Formula	Space group	System	Theory	Remark	Result
diamond-cubic Ge	Fd-3m	interstitial C, at the measured lattice, charge 0, atom: Ge with 4 Ge at 2.47 to 2.56 Å, 3.9 Å from the defect	r2SCAN	the ground state's spin is unsure	ground-state partial charge on germanium from Bader analysis -0.02 e; change in Ge Bader charge relative to the perfect crystal -0.02 e
m-zirconium dioxide	-	Cl_O–Ge_Zr pair, charge +1, on the O site with 3 Zr at 2.05 to 2.16 Å, atom: Ge with 5 O at 1.83 to 1.96 Å and 1 Cl at 2.32 Å, part of the defect	r2SCAN	-	ground-state partial charge on germanium from Bader analysis 2.46 e
interstitial Ge impurity in hydrogenated silicon carbonitride dielectric (amorphous SiCN:H, [H] = 39 at.%)	-	charge +1 e, most stable site in each amorphous cell, cell-averaged	r2SCAN	the glass is a bond-switching model	electrons lost by Ge according to Bader charge analysis 0.71 e; net magnetic moment (spin) 1 Bohr magnetons
RuAl (ruthenium aluminide)	#221	Ge diffusion by exchange with a vacancy, replacing aluminum, with an aluminum-site vacancy as its partner	r2SCAN	a structure wasn't relaxed in its final electronic state	Bader charge of Ge in the lowest-energy configuration 0.16 e; local magnetic moment on Ge in the most stable configuration 0.0 Bohr magnetons; defect-induced volume change upon relaxation, lowest-energy state -0.8 Å^3; shortest Ge-Ru distance in the lowest-energy state 2.54 Å; shortest Ge-Al distance in the lowest-energy state 3.01 Å